Calculated properties

Compound	Symmetry	System	Theory	Remark	Surface energy [J/m2]
KFeO2	R3	(2-1-13) surface	DFT (r2SCAN)	perhaps lowered by a distortion	0.65